First-principles data

Crystal & Symmetry & Case & Method & Remark & Result \\
\hline
RuK4N6O12 & R-3 & neutral ruthenium interstitial, 46-atom cell, from the pure elements & MACE-MPA-0 (machine-learned potential) & - & formation energy 1.86 eV \\
(110) Co4TaTi5 surface & P4/mmm & 8.3 Å film & r2SCAN+rVV10 & doubtful & work function 4.24 eV \\
(100) AlGaZn2La surface & Imm2 & 10.5 Å film & HSE06 & - & work function 3.86 eV \\
InCuNi4 & F-43m & neutral indium antisite on the nickel site, 24-atom cell, from the pure elements & PBEsol & not the ground state; doubtful & formation energy 1.03 eV \\